Simulation summary

| formula | symmetry | functional | result |
|---|---|---|---|
| monoclinic Ge6SiAs4 | Cm | r²SCAN+rVV10 | crystal density 5.06 g/cc; E_hull (compound itself excluded from the hull) 41 meV/atom; cohesive energy (E_coh) 3.78 eV per atom |
| orthorhombic RbF3 | Cmcm | r²SCAN+rVV10 | crystal density 3.66 g/cc; cohesive energy (E_coh) 2.47 eV per atom |
| monoclinic Pb2(NO3)F3 | Cm | r²SCAN+rVV10 | crystal density 6.98 g/cc; E_hull (compound itself excluded from the hull) 36 meV/atom; cohesive energy (E_coh) 4.07 eV per atom |
| monoclinic Tl2Hg3Se4 | C2/c | r²SCAN+rVV10 | crystal density 8.83 g/cc; E_hull (compound itself excluded from the hull) -22 meV/atom; cohesive energy (E_coh) 2.30 eV per atom |
| hexagonal CaNbB4 | P6/mmm | PBEsol | crystal density 4.73 g/cc; total DOS at the Fermi energy 0.42 per eV per atom |
| tetragonal Li2BeSiS4 | P-42m | r2SCAN | crystal density 2.12 g/cc; cohesive energy (E_coh) 4.10 eV per atom |
| ScHfOsAl | F-43m | r2SCAN | crystal density 10.35 g/cc; cohesive energy (E_coh) 6.05 eV per atom; total DOS at the Fermi energy 0.099 per eV per atom |
| ZrSe2S | P21/m | r²SCAN+rVV10 | crystal density 5.13 g/cc; E_hull (compound itself excluded from the hull) -22 meV/atom; cohesive energy (E_coh) 4.95 eV per atom |
| Li2CrF5 | C2/m | r²SCAN+U | crystal density 2.98 g/cc |
| Ag2InS2I | Pnma | r²SCAN+rVV10 | crystal density 5.58 g/cc; E_hull (compound itself excluded from the hull) 14 meV/atom; cohesive energy (E_coh) 3.21 eV per atom |
| BiPtSe | P3m1 | r²SCAN+rVV10 | crystal density 11.62 g/cc; E_hull (compound itself excluded from the hull) 60 meV/atom; cohesive energy (E_coh) 4.12 eV per atom; total DOS at the Fermi energy 0.48 per eV per atom |
| cubic KCrH3 | Pm-3m | r²SCAN+rVV10 | crystal density 2.70 g/cc; cohesive energy (E_coh) 2.51 eV per atom; total DOS at the Fermi energy 0.113 per eV per atom |